Computed values

ωB97M-V//ωB97X-D3(BJ) run on the gas-phase dissociation MnCl(CO)3⁻ → MnCl(CO)2⁻ + CO (remark: not checked against measurements; the double hybrid and the other functionals disagree; a ground state's spin is unsure; spin-contaminated) finished: dissociation energy at 0 K = 0.89 eV
ωB97M-V//ωB97X-D3(BJ) run on the gas-phase dissociation PbH2⁻ → PbH⁻ + H (remark: not checked against measurements) finished: dissociation energy at 0 K = 2.37 eV
ωB97M-V//ωB97X-D3(BJ) run on gas-phase dissociation ZnMePh⁺ → ZnMe + Ph⁺ (remark: not checked against measurements) finished: dissociation energy at 0 K = 3.05 eV
ωB97M-V//ωB97X-D3(BJ) run on gas-phase dissociation WO2(OMe)⁻ → WO(OMe)⁻ + O (remark: not checked against measurements; a ground state's spin is unsure) finished: dissociation energy at 0 K = 7.72 eV
ωB97M-V//ωB97X-D3(BJ) run on gas-phase dissociation InH2(OEt)⁺ → InH2 + OEt⁺ (rearranged) (remark: not checked against measurements) finished: dissociation energy at 0 K = 0.96 eV
ωB97M-V//ωB97X-D3(BJ) run on CoCl(CO)⁻(g) → Co(CO)(g) + Cl⁻(g) (remark: not checked against measurements; unsure, as CCSD(T) disagrees; spin-contaminated) finished: dissociation energy at 0 K = 2.77 eV
ωB97M-V//ωB97X-D3(BJ) run on RhHCl2⁻(g) → RhHCl(g) + Cl⁻(g) (remark: not checked against measurements) finished: dissociation energy at 0 K = 2.84 eV
ωB97M-V//ωB97X-D3(BJ) run on unimolecular decomposition of the free PHCl cation to H + PCl⁺ (remark: not checked against measurements) finished: dissociation energy at 0 K = 3.15 eV
ωB97M-V//ωB97X-D3(BJ) run on separation of W(NH3)⁺ into W⁺ and NH3 fragments in vacuum (remark: not checked against measurements) finished: dissociation energy at 0 K = 2.67 eV
ωB97M-V//ωB97X-D3(BJ) run on reaction Si(O)HBr⁺(g) → Si(O)H(g) + Br⁺(g) (remark: not checked against measurements; the ion is at best metastable) finished: dissociation energy at 0 K = 4.96 eV
ωB97M-V//ωB97X-D3(BJ) run on the gas-phase dissociation BH3(AsH3)⁺ → BH2(AsH3) + H⁺ (remark: not checked against measurements) finished: dissociation energy at 0 K = 8.02 eV
ωB97M-V//ωB97X-D3(BJ) run on gas-phase dissociation AlCl(OiPr)⁻ → AlCl⁻ + OiPr (remark: not checked against measurements) finished: dissociation energy at 0 K = 4.74 eV
ωB97M-V//ωB97X-D3(BJ) run on reaction NbOCl3⁺(g) → NbCl3(g) + O⁺(g) (remark: not checked against measurements) finished: dissociation energy at 0 K = 9.44 eV
ωB97M-V//ωB97X-D3(BJ) run on gas-phase dissociation SnH3Me⁻ → SnH3⁻ + CH3 (remark: not checked against measurements; the ion is at best metastable) finished: dissociation energy at 0 K = 0.43 eV
ωB97M-V//ωB97X-D3(BJ) run on gas-phase dissociation IrCp(C2H4)2⁺ → Ir(C2H4)2⁺ + Cp (remark: not checked against measurements; a ground state's spin is unsure) finished: dissociation energy at 0 K = 4.34 eV
ωB97M-V//ωB97X-D3(BJ) run on WCl2 + NH2⁺ product channel in the gas-phase dissociation of WCl2(NH2)⁺ (remark: not checked against measurements; a ground state's spin is unsure) finished: dissociation energy at 0 K = 7.69 eV
ωB97M-V//ωB97X-D3(BJ) run on gas-phase dissociation Ta(NtBu)(NEt2)3⁻ → Ta(NtBu)(NEt2)2 + NEt2⁻ (remark: not checked against measurements; the ion is at best metastable) finished: dissociation energy at 0 K = 3.02 eV
ωB97M-V//ωB97X-D3(BJ) run on gas-phase dissociation InHMe2⁺ → InHMe⁺ + CH3 (remark: not checked against measurements) finished: dissociation energy at 0 K = 0.59 eV
ωB97M-V//ωB97X-D3(BJ) run on the gas-phase dissociation In(NHMe)3⁺ → In(NHMe)2⁺ + NHMe (remark: not checked against measurements) finished: dissociation energy at 0 K = 1.58 eV
ωB97M-V//ωB97X-D3(BJ) run on gas-phase dissociation Ni(MeCp)(allyl)⁻ → Ni(MeCp) + allyl⁻ (remark: not checked against measurements) finished: dissociation energy at 0 K = 2.86 eV
ωB97M-V//ωB97X-D3(BJ) run on reaction COF2⁺(g) → FCO(g) + F⁺(g) (remark: not checked against measurements) finished: dissociation energy at 0 K = 9.87 eV
ωB97M-V//ωB97X-D3(BJ) run on SH elimination from gaseous SiH2(SH)⁺ yielding SiH2⁺ (remark: not checked against measurements) finished: dissociation energy at 0 K = 4.60 eV
ωB97M-V//ωB97X-D3(BJ) run on gas-phase dissociation ClNO⁺ (in loosely held pieces) → NO + Cl⁺ (remark: not checked against measurements) finished: dissociation energy at 0 K = 4.00 eV
ωB97M-V//ωB97X-D3(BJ) run on gas-phase dissociation TiCl2(NMe2)⁺ → TiCl2 + NMe2⁺ (remark: not checked against measurements; unsure, as CCSD(T) disagrees; a ground state's spin is unsure; the ion is taken intact, though it has a lower isomer) finished: dissociation energy at 0 K = 4.39 eV
ωB97M-V//ωB97X-D3(BJ) run on the gas-phase dissociation GeCl2(OiPr)⁻ → GeCl2⁻ + OiPr (remark: not checked against measurements) finished: dissociation energy at 0 K = 3.87 eV
ωB97M-V//ωB97X-D3(BJ) run on the gas-phase dissociation MgF2⁺ → MgF⁺ + F (remark: not checked against measurements; unsure, as CCSD(T) disagrees) finished: dissociation energy at 0 K = 1.13 eV
ωB97M-V//ωB97X-D3(BJ) run on reaction CrO2F⁺(g) → CrO2(g) + F⁺(g) (remark: not checked against measurements; the double hybrid and the other functionals disagree; unsure, as CCSD(T) disagrees) finished: dissociation energy at 0 K = 11.01 eV
ωB97M-V//ωB97X-D3(BJ) run on gas-phase dissociation AsHMe⁻ → AsMe + H⁻ (remark: not checked against measurements) finished: dissociation energy at 0 K = 3.01 eV
ωB97M-V//ωB97X-D3(BJ) run on loss of neutral CO from RuH2(CO)3⁻ to form RuH2(CO)2⁻ in the gas phase (remark: not checked against measurements) finished: dissociation energy at 0 K = 1.61 eV
ωB97M-V//ωB97X-D3(BJ) run on the gas-phase dissociation Co(O)H2⁻ → Co(O)H⁻ + H (remark: not checked against measurements; unsure, as CCSD(T) disagrees; the double hybrid and the other functionals disagree; a ground state's spin is unsure) finished: dissociation energy at 0 K = 1.62 eV
ωB97M-V//ωB97X-D3(BJ) run on cleavage of an isolated Mn(OH)⁺ ion into OH⁺ and a neutral manganese atom (remark: not checked against measurements) finished: dissociation energy at 0 K = 8.72 eV
ωB97M-V//ωB97X-D3(BJ) run on PCl4⁻(g) → PCl3(g) + Cl⁻(g) (remark: not checked against measurements) finished: dissociation energy at 0 K = 1.04 eV